First-principles data

| formula | space group | theory | result |
|---|---|---|---|
| sodium manganese plutonium selenide (Na₄MnPu₃Se₈) | R3̄m, No. 166 | r²SCAN+rVV10 | states at Fermi level with spin-orbit coupling 0.56 per eV per atom |
| thallium silver palladium bromide (TlAg₂PdBr₈) | P2/m, No. 10 | r²SCAN+rVV10 | states at Fermi level with spin-orbit coupling 0.23 per eV per atom |
| CaLa4Ir2 | Ima2 | r²SCAN | states at Fermi level with spin-orbit coupling 0.89 per eV per atom; cohesive energy with spin-orbit coupling 4.79 eV/atom |
| C15 TmPt₂ | - | r²SCAN | states at Fermi level with spin-orbit coupling 0.53 per eV per atom |